At the PET-OMat-S (machine-learned potential) level, NaAg3Sr2S4 in Cm shows a formation energy of -1.05 eV/atom.

According to MS0, Ru1 Ta2 in P-3m1 has a formation energy of -0.34 eV/atom.

At the GGA-PBEsol level, P3 S1 Sc4 in Pm-3m shows a formation energy of -1.73 eV/atom.

At the r2SCAN+rVV10 level, Al2 Ga1 Pt1 in Cmcm shows a formation energy of -0.56 eV/atom.

According to r²SCAN, Cu1 In1 La2 Si2 in P-6m2 has a formation energy of -0.62 eV/atom.

According to MACE-MPA-0 (machine-learned potential), ZnCdO4 in P21/c has a formation energy of -0.78 eV/atom.

At the mBEEF level, Au1 Cl2 Cs3 in I4/mmm shows a formation energy of -1.65 eV/atom.

At the optB88-vdW level, Hg3 Se1 Te4 Zn2 in R3m shows a formation energy of -0.24 eV/atom.

At the LAK level, Ge4 Hf1 Zr3 in Cm (remark: doubtful: it includes the strain energy of another functional's geometry) shows a formation energy of -0.71 eV/atom.

At the r2SCAN+SOC level, Mo3 N1 in R-3c shows a formation energy of -0.21 eV/atom.

At the r²SCAN level, Sr2Sb2O7 in Imma shows a formation energy of -2.34 eV/atom.

At the PET-MAD-S 1.6 (machine-learned potential) level, Ge4 Mo1 Si4 Ti2 W1 in C222 shows a formation energy of -0.27 eV/atom.

According to AM05, Au2 Cl2 Cs1 I1 in P2_1/m (remark: doubtful: it includes the strain energy of another functional's geometry) has a formation energy of -0.63 eV/atom.

At the GGA-PBEsol level, BaBO3 in P1 shows a formation energy of -2.45 eV/atom.

According to HSE, Al4 Ge1 La2 Si1 Zn2 in Amm2 has a formation energy of -0.49 eV/atom.

According to HSE, Cr2 S6 V1 in P-31m (remark: doubtful: it includes the strain energy of another functional's geometry) has a formation energy of -0.75 eV/atom.

According to MS-PBEl, Ca4Zn in I4/mmm (remark: doubtful: it includes the strain energy of another functional's geometry) has a formation energy of -0.05 eV/atom.

According to AM05+SOC, Al3 Pt1 in Pm-3m has a formation energy of -0.45 eV/atom.

According to vdW-DF-cx, Au1 Ti1 Zn2 in Fm-3m has a formation energy of -0.24 eV/atom.

According to BEEF-vdW, Hf1 S1 Se3 Ti1 in P3m1 has a formation energy of -1.28 eV/atom.

According to GGA-PBEsol, As1 O4 Ta1 in Cmc2_1 has a formation energy of -2.12 eV/atom.

At the r²SCAN level, C4 Cd1 Hg1 N4 S1 Se3 in P1 shows a formation energy of 0.18 eV/atom.

At the SevenNet-l3i5 (machine-learned potential) level, In1 Na5 O4 in P2/m shows a formation energy of -1.31 eV/atom.

According to HSE, Sn5PbS2Se2Te2 in Amm2 has a formation energy of -0.34 eV/atom.